Simulation summary

We ran HSE06//r2SCAN+rVV10 on diamond(100)-(2×1) with H on both atoms of every dimer, one each (in-plane supercell area: 1.01 nm2) and found that its valence band maximum of the slab's upper half relative to vacuum is -4.87 eV and its CBM of the slab's upper half vs. vacuum is -0.55 eV.
We ran r2SCAN+rVV10 on initially bare GaN(10-10), after adsorbing 8.1 F per nm² (0.99 nm² cell) (remark: a rebuilt layer, which a real surface needn't reach) and found that its valence band maximum of the slab's upper half relative to vacuum is -7.28 eV and its CBM of the slab's upper half vs. vacuum is -4.60 eV.